4H-SiC [P63mc], B on C's site next to O on C's site, 4H polytype, charge 0, spin 1/2, on the hexagonal site of C and the quasi-cubic site of C, about Cs symmetry, nucleus: C with 4 Si at 1.87 to 1.88 Å, 1.87 Å from the atom with the most spin | DD-PBE0 on HSE06 geometries | isotropic HFCC for ¹³C: 6.09 MHz | axial component b of the carbon-13 hyperfine tensor (A∥ = a + 2b): 3.46 MHz | Voronoi spin population of the atom: 0.041 electrons
diamond (carbon), Cl_C defect, charge -2, spin 1/2, about Cs symmetry, nucleus: C with 3 C at 1.48 to 1.49 Å and 1 Cl at 2.06 Å, with the most spin | PBEsol on HSE06 geometries | isotropic HFCC for ¹³C: 121 MHz | axial component b of the carbon-13 hyperfine tensor (A∥ = a + 2b): 50.3 MHz | Voronoi spin population of the atom: 0.419 electrons